Computed values

compound, symmetry, case, method, remark, result, experiment
NbSF2, P4/mmm, -4.5% biaxial strain in the (001) plane, revPBE, -, D(E) averaged from about 0.2 eV below to about 0.2 eV above EF 0.413 states/eV per atom; Fermi velocity averaged over the Fermi surface 5.445 10⁵ m/s; E(ε) − E(0) 75.03 meV per atom; mean in-plane stress σ∥ (positive = tensile) -15.18 GPa, -
Sn2SSe, "C2/m, monoclinic", fixed Ge2SSe cell, DFT (PBEsol), doubtful, D(E) averaged from about 0.2 eV below to about 0.2 eV above EF 0.103 states/eV per atom, -
VW2CN2, "P3m1, trigonal", -, SCAN, -, D(E) averaged from about 0.2 eV below to about 0.2 eV above EF 0.334 states/eV per atom, -
Mg2AgSn2, "I4_1/amd, tetragonal", -, DFT (PBEsol), -, D(E) averaged from about 0.2 eV below to about 0.2 eV above EF 0.416 states/eV per atom, -
TaWTi2Si4, "Pmm2, orthorhombic", (100) plane strained biaxially by +1%, DFT (PBE), -, D(E) averaged from about 0.2 eV below to about 0.2 eV above EF 0.479 states/eV per atom, -
ZrTiN2, R-3m, -1% biaxial strain in the (0001) plane, DFT (PBE), -, D(E) averaged from about 0.2 eV below to about 0.2 eV above EF 0.370 states/eV per atom, -
BaCaVO4, "I4mm, tetragonal", -, DFT (PBE), -, D(E) averaged from about 0.2 eV below to about 0.2 eV above EF 0.354 states/eV per atom; spin polarization near the Fermi level 83.50 %; largest on-site spin moment 0.736 Bohr magnetons, -
In2NP, "P3m1, trigonal", (10-10) plane strained biaxially by +1.6%, DFT (r2SCAN), -, D(E) averaged from about 0.2 eV below to about 0.2 eV above EF 0.101 states/eV per atom; E(ε) − E(0) 4.771 meV per atom; mean in-plane stress σ∥ (positive = tensile) 2.426 GPa, -
SrIn2Al2, Imm2, -, DFT-LDA, -, D(E) averaged from about 0.2 eV below to about 0.2 eV above EF 0.248 states/eV per atom, -
MnAs, "P6_3/mmc, hexagonal", -, DFT (PBE), -, D(E) averaged from about 0.2 eV below to about 0.2 eV above EF 0.702 states/eV per atom; spin polarization near the Fermi level -16.45 %; largest on-site spin moment 2.514 Bohr magnetons, "ordered moment 2.7 μB (powder, for Mn, 293 K, form factor extrapolated to H = 0, neutron diffraction)"
Mn3AlC, "Pm-3m, cubic", -, RPBE, -, D(E) averaged from about 0.2 eV below to about 0.2 eV above EF 0.841 states/eV per atom; spin polarization near the Fermi level -40.05 %; largest on-site spin moment 1.437 Bohr magnetons, "ordered moment 1.25 μB (perovskite type, for Mn)"
MnFeNi, "I4mm, tetragonal", uniaxial [001] strain of +2.25%, DFT (PBE), not the ground state, D(E) averaged from about 0.2 eV below to about 0.2 eV above EF 1.371 states/eV per atom; Fermi velocity averaged over the Fermi surface 2.252 10⁵ m/s; spin polarization near the Fermi level 48.52 %; largest on-site spin moment 2.286 Bohr magnetons; E(ε) − E(0) 3.704 meV per atom; applied uniaxial stress (σ > 0 for tension) 4.965 GPa, -